Computed values

With MACE-MPA-0 (machine-learned potential), we obtain for Li₂TaPO₆ (space group R3) a bulk modulus of 157 GPa.

Calculations on Rb₂Fe₂As₂O₇ (space group Imm2) with PBE+U yield a largest spin moment on one atom of 4.180 μB.

Calculations on GaAlO3 (space group Cm) (+1.5% uniaxial strain along [100]) with DFT (PBE) yield an electron effective mass of 0.31 electron masses.

With PET-OMat-S (machine-learned potential), we obtain for Cd₂SeTe (space group R3m) (at the lattice parameters of Hg₂SeTe) a bulk modulus of 34 GPa.